1. PbPtS3 in Pnma: r²SCAN energy of formation -0.50 eV per atom
2. Zr2TlN MAX phase: r2SCAN+rVV10 energy of formation -1.17 eV per atom
3. Pa3O4N2Br in R-3m: GGA-PBE energy of formation -2.78 eV per atom
4. Li4Cr2O5 in C2/m: r²SCAN energy of formation -2.28 eV per atom
5. TaO(PO4) in Cmcm: r²SCAN energy of formation -2.81 eV per atom
6. ZnNiSb2F16 in P-1: r2SCAN+rVV10 energy of formation -2.29 eV per atom
7. MgH2F4 in Fdd2: r²SCAN energy of formation -2.57 eV per atom
8. YScAg2 in Fm-3m: GGA-PBE energy of formation -0.30 eV per atom